We ran GGA-PBEsol on AgLiNb$_{2}$O$_{6}$ in #155 (+1% uniaxial strain along [0001]) and found that its energy relative to the unstrained cell is 0.547 meV/atom and its uniaxial stress, positive in tension is 1.771 GPa. When ordered Ta$_{0.5}$Nb$_{0.5}$N in #174 is calculated with GGA-PBE, the density of states within about 0.4 eV of the Fermi level is 0.134 states/eV per atom, the shear modulus (Hill average) is 175.2 GPa, the Young's modulus (Hill average) is 438.4 GPa, the elastic constant C11 is 505.8 GPa, the elastic constant C12 is 206.0 GPa and the elastic constant C13 is 148.5 GPa. When a sheet of InScSe$_{2}$Te (on the lattice of ScAsSe2Te) is calculated with GGA-PBE (remark: doubtful), the electron affinity is 5.35 eV. We ran SevenNet-l3i5 (machine-learned potential) on AlGaInN$_{3}$ in #156 and found that its shear modulus (Hill average) is 74.17 GPa, its Young's modulus (Hill average) is 191.8 GPa, its elastic constant C11 is 274.9 GPa, its elastic constant C12 is 100.3 GPa, its elastic constant C13 is 79.95 GPa and its elastic constant C33 is 321.4 GPa.